Computed values

We ran hybrid DFT (HSE06) on a defect pair of Si at the Hf position and interstitial O (Si(Hf)–O(i)) in HZO (#7) (alloy with ordered site occupancy) (remark: some electrons of Si_Hf–O_i(-4) may be the host's own; Si_Hf–O_i(-4) may not be converged; some electrons of Si_Hf(-2) may be the host's own) and found that its binding energy of the complex ((Si(Hf)–O(i)) (q = -4) formed from Si(Hf) (q = -2) + O(i) (q = -2), positive means attraction) is 0.30 eV.
When a defect pair of Mg at the Hf position and Mg at the Hf position (Mg(Hf)–Mg(Hf)) in monoclinic hafnium oxide is calculated with hybrid DFT (HSE06) (remark: the host may rearrange around Mg_Hf–Mg_Hf(+1); a lower state of Mg_Hf–Mg_Hf(+1) may be missing; the host may rearrange around Mg_Hf(+2)), the binding energy of the complex (Fermi level at the host's own trapped hole's level, positive means attraction) is 0.08 eV.
When a defect pair of an O vacancy defect and an O vacancy defect (v(O)–v(O)) in monoclinic zirconia (#14) is calculated with hybrid DFT (HSE06), the binding energy of the complex ((v(O)–v(O)) (q = +4) formed from v(O) (q = +2) + v(O) (q = +2), positive means attraction) is -0.67 eV, the binding energy of the complex ((v(O)–v(O)) (q = +3) formed from v(O) (q = +1) + v(O) (q = +2), positive means attraction) is -0.34 eV, the binding energy of the complex ((v(O)–v(O)) (q = +2) formed from v(O) (q = +1) + v(O) (q = +1), positive means attraction) is -0.21 eV, the binding energy of the complex ((v(O)–v(O)) (q = +1) formed from v(O) (q = 0) + v(O) (q = +1), positive means attraction) is 0.06 eV, the binding energy of the complex ((v(O)–v(O)) (q = 0) formed from v(O) (q = 0) + v(O) (q = 0), positive means attraction) is 0.04 eV and the binding energy of the complex ((v(O)–v(O)) (q = -1) formed from v(O) (q = -1) + v(O) (q = 0), positive means attraction) is 0.26 eV.
We ran hybrid DFT (HSE06) on a defect pair of Be at the Ga position and Li at the Ga position (Be(Ga)–Li(Ga)) in hexagonal gallium nitride (remark: the host may rearrange around Be_Ga–Li_Ga(0)) and found that its binding energy of the complex (neutral defects, positive means attraction) is 1.13 eV.
We ran hybrid DFT (HSE06) on a defect pair of B at the Si position and N at the O position (B(Si)–N(O)) in hafnium silicate (#141) and found that its binding energy of the complex ((B(Si)–N(O)) (q = +3) formed from B(Si) (q = -1) + N(O) (q = +4), positive means attraction) is 4.54 eV, its binding energy of the complex ((B(Si)–N(O)) (q = -1) formed from B(Si) (q = -1) + N(O) (q = 0), positive means attraction) is 0.34 eV and its binding energy of the complex ((B(Si)–N(O)) (q = -2) formed from B(Si) (q = -1) + N(O) (q = -1), positive means attraction) is -0.60 eV.
When a defect pair of Li at the Al position and S at the N position (Li(Al)–S(N)) in w-aluminum nitride is calculated with DFT (r2SCAN), the binding energy of the complex ((Li(Al)–S(N)) (q = +2) formed from Li(Al) (q = +1) + S(N) (q = +1), positive means attraction) is 1.02 eV, the binding energy of the complex ((Li(Al)–S(N)) (q = +1) formed from Li(Al) (q = 0) + S(N) (q = +1), positive means attraction) is 1.17 eV, the binding energy of the complex ((Li(Al)–S(N)) (q = 0) formed from Li(Al) (q = -1) + S(N) (q = +1), positive means attraction) is 1.45 eV and the binding energy of the complex ((Li(Al)–S(N)) (q = -1) formed from Li(Al) (q = -2) + S(N) (q = +1), positive means attraction) is 1.96 eV.
When a defect pair of a substitutional Al dopant and interstitial Si (Al(Si)–Si(i)) in diamond cubic silicon is calculated with hybrid DFT (HSE06) (remark: Al_Si–Si_i(+1) has rearranged away from the named sites), the binding energy of the complex ((Al(Si)–Si(i)) (q = +1) formed from Al(Si) (q = -1) + Si(i) (q = +2), positive means attraction) is 1.89 eV.
When a defect pair of C at the Al position and Hf at the Al position (C(Al)–Hf(Al)) in alpha-alumina (#167) is calculated with hybrid DFT (HSE06) (remark: C_Al–Hf_Al(-4) can rearrange into a lower defect; C_Al–Hf_Al(-4) has rearranged away from the named sites; the host may rearrange around C_Al–Hf_Al(-4); C_Al–Hf_Al(-4) may not be converged; the host may rearrange around C_Al(-3); some electrons of Hf_Al(-2) may be the host's own), the binding energy of the complex (E_F at the CBM, positive means attraction) is 3.93 eV.